First-principles data

r²SCAN predicts that the strontium copper indium phosphide SrCuInP2 (space group C2/m) has a hole mass (along b) of 0.12 m_e, a hole mass (at 4° from the normal to the bc plane) of 1.3 m_e and a hole mass (at 4° from c) of 5.7 m_e.
r²SCAN gives Pd2Au5Al (space group Pbam) a mean Bader charge (Pd) of -0.34 e, a mean Bader charge (Au) of -0.23 e and a mean Bader charge (Al) of 1.85 e.
r²SCAN predicts that the yttrium palladium selenide Y7Pd2Se2 (space group Imm2) has a magnetisation of 0.068 T and a spin polarisation at Fermi level of 29 %.
r²SCAN gives NbMn4Pt15 intermetallic (space group P4/mmm) a resistivity times mean free path along worst axis of 19.0 ×10⁻¹⁶ Ω m² and a spin polarisation of current of 5 %.